First-principles data

SbB2NAs2 (space group Imm2, No. 44), at 2 GPa by r2SCAN+D3(BJ) -> D(E) averaged from about 0.2 eV below to about 0.2 eV above EF 0.218 states/eV per atom
PbGeAs2 (space group P-4m2, No. 115) by vdW-DF (remark: doubtful: it relaxed to a cell whose proportions differ from the given one's by over 8%) -> D(E) averaged from about 0.2 eV below to about 0.2 eV above EF 0.604 states/eV per atom, mean Fermi velocity ⟨vF⟩ 4.313 10⁵ m/s, stiffness matrix element C11 35.88 GPa, stiffness matrix element C12 27.97 GPa, stiffness matrix element C13 34.94 GPa, stiffness matrix element C33 57.18 GPa
NbPd2 (space group Immm, No. 71), +1% uniaxial strain along [100] by PBEsol -> D(E) averaged from about 0.2 eV below to about 0.2 eV above EF 0.619 states/eV per atom, mean Fermi velocity ⟨vF⟩ 5.372 10⁵ m/s, total energy per atom referenced to zero strain 0.962 meV/atom, tension-positive uniaxial stress 1.785 GPa
antiperovskite Sc3InN, +1% uniaxial strain along [001] by r2SCAN -> D(E) averaged from about 0.2 eV below to about 0.2 eV above EF 0.485 states/eV per atom, total energy per atom referenced to zero strain 1.038 meV/atom, tension-positive uniaxial stress 1.965 GPa
HfRuGe (space group P-62m) by r2SCAN -> D(E) averaged from about 0.2 eV below to about 0.2 eV above EF 0.374 states/eV per atom
ZrTiSn2Se2 (space group P4mm) by r2SCAN -> D(E) averaged from about 0.2 eV below to about 0.2 eV above EF 0.374 states/eV per atom
BaCoZnAl (space group R3m), +1.5% biaxial strain in the (11-20) plane by r2SCAN -> D(E) averaged from about 0.2 eV below to about 0.2 eV above EF 0.744 states/eV per atom, mean Fermi velocity ⟨vF⟩ 3.329 10⁵ m/s, total energy per atom referenced to zero strain 3.465 meV/atom, average in-plane stress (σxx + σyy)/2 (tensile > 0) 1.398 GPa
body-centered cubic silver by GW (G0W0 from PBE) -> D(E) averaged from about 0.2 eV below to about 0.2 eV above EF 0.277 states/eV per atom, mean Fermi velocity ⟨vF⟩ 14.08 10⁵ m/s
Sr4Au3Sb (space group I4/mmm, No. 139), -1% biaxial strain in the (001) plane by HSE12s+SOC -> D(E) averaged from about 0.2 eV below to about 0.2 eV above EF 0.433 states/eV per atom, total energy per atom referenced to zero strain 1.518 meV/atom, average in-plane stress (σxx + σyy)/2 (tensile > 0) -0.839 GPa
Hf2CoSi2 (space group C2/m, No. 12), +3% biaxial strain in the (001) plane, other dimensions held by PBEsol -> D(E) averaged from about 0.2 eV below to about 0.2 eV above EF 0.678 states/eV per atom, total energy per atom referenced to zero strain 34.07 meV/atom, average in-plane stress (σxx + σyy)/2 (tensile > 0) 11.24 GPa
D022 niobium trialuminide, -2% biaxial strain in the (110) plane by LDA -> D(E) averaged from about 0.2 eV below to about 0.2 eV above EF 0.153 states/eV per atom, mean Fermi velocity ⟨vF⟩ 2.933 10⁵ m/s, total energy per atom referenced to zero strain 14.54 meV/atom, average in-plane stress (σxx + σyy)/2 (tensile > 0) -7.765 GPa
NbMo3Co3 (space group P-6m2, No. 187), -0.75% uniaxial strain along [11-20] by r2SCAN -> D(E) averaged from about 0.2 eV below to about 0.2 eV above EF 0.902 states/eV per atom, total energy per atom referenced to zero strain 0.727 meV/atom, tension-positive uniaxial stress -2.569 GPa
Ni5Ag3 (space group Fmmm, No. 69) by TM -> D(E) averaged from about 0.2 eV below to about 0.2 eV above EF 1.108 states/eV per atom, near-EF spin polarization -67.26 %, maximum site-projected spin moment 0.611 Bohr magnetons
Fe2Si (space group P-3m1), -1% biaxial strain in the (0001) plane by r2SCAN -> D(E) averaged from about 0.2 eV below to about 0.2 eV above EF 0.384 states/eV per atom, near-EF spin polarization 64.26 %, maximum site-projected spin moment 2.752 Bohr magnetons
KHgH3 (space group Pm-3m, No. 221) by PBEsol -> D(E) averaged from about 0.2 eV below to about 0.2 eV above EF 0.116 states/eV per atom, Hill shear modulus 21.43 GPa, polycrystalline Young's modulus (Hill) 55.90 GPa, stiffness matrix element C11 67.28 GPa, stiffness matrix element C12 37.88 GPa, stiffness matrix element C44 27.58 GPa
tetragonal mercuric oxide by LDA+SOC -> D(E) averaged from about 0.2 eV below to about 0.2 eV above EF 0.369 states/eV per atom, mean Fermi velocity ⟨vF⟩ 3.188 10⁵ m/s
CuMoFe2Pt4 (space group P4/mmm, No. 123), +0.75% biaxial strain in the (001) plane by TM -> D(E) averaged from about 0.2 eV below to about 0.2 eV above EF 0.602 states/eV per atom, near-EF spin polarization -16.11 %, maximum site-projected spin moment 3.001 Bohr magnetons
TiMnIrRu (space group P4_2/mmc, No. 131) by r2SCAN -> D(E) averaged from about 0.2 eV below to about 0.2 eV above EF 0.473 states/eV per atom, near-EF spin polarization 74.91 %, Hill shear modulus 114.0 GPa, polycrystalline Young's modulus (Hill) 292.9 GPa, stiffness matrix element C11 377.5 GPa, stiffness matrix element C12 122.1 GPa
Mn2RuZnC (space group P4/mmm, No. 123), on the lattice of Mn2CoZnC by PBEsol -> D(E) averaged from about 0.2 eV below to about 0.2 eV above EF 0.806 states/eV per atom, near-EF spin polarization -21.77 %, maximum site-projected spin moment 1.778 Bohr magnetons, MAE (positive for easy axis) 0.229 meV/atom, uniaxial magnetocrystalline anisotropy constant Ku (positive for easy axis) 3.425 MJ/m³, mL (most magnetic element) 0.073 Bohr magnetons
Hf2ZrMoN2 (space group Amm2, No. 38) by r2SCAN+rVV10 -> D(E) averaged from about 0.2 eV below to about 0.2 eV above EF 0.442 states/eV per atom
AuAgBr5 (space group C2/m, No. 12), +1.6% biaxial strain in the (100) plane, other dimensions held by EV93 -> D(E) averaged from about 0.2 eV below to about 0.2 eV above EF 0.374 states/eV per atom
CoNiSn (space group P-62m, No. 189) by HSE06 -> D(E) averaged from about 0.2 eV below to about 0.2 eV above EF 0.392 states/eV per atom
Sr2IrPtSi2 (space group P-4m2, No. 115), +3.6% shear strain between [100] and [001] by BLYP -> D(E) averaged from about 0.2 eV below to about 0.2 eV above EF 0.390 states/eV per atom, total energy per atom referenced to zero strain 2.554 meV/atom, shearing stress 0.896 GPa
Hf2Ti2NbN5 (space group R-3m, No. 166), +2.4% biaxial strain in the (0001) plane, other dimensions held by r2SCAN+SOC -> D(E) averaged from about 0.2 eV below to about 0.2 eV above EF 0.371 states/eV per atom